Task: estimate the hybrid DFT (HSE06) result for an O vacancy near the interface of nitrided SiO2 on 4H-SiC(11-20) (within a-SiO2, 2.6 Å beyond interface 1, first shell of 2 Si) (remark: one site in one model; a charge may be bound only by the small cell).
Answer: net spin magnetic moment in charge state +1 1 μ_B, shortest distance between Si atoms on opposite sides of the vacancy, charge state +1 3.77 Å and peak single-atom spin from Hirshfeld population analysis, on Si, in the +1 charge state 0.66 μ_B